First-principles data

Formula; Symmetry; Case; Theory; Calculated bandgap energy [eV]
YAsTe; P4/nmm; on the lattice of ScAsTe; HSE06; 0.00
tetragonal Sc2Se; I4/mmm; lattice fixed to that of Sc2Te; rMS-RPBEl; 0.00